Calculated properties

ZrPd8 (I4/mmm), P = 4 GPa | vdW-DF3-opt2 | calculated energy band gap 0.00 eV
KRb3Li4Te4 (I4mm) | r²SCAN | calculated energy band gap 2.90 eV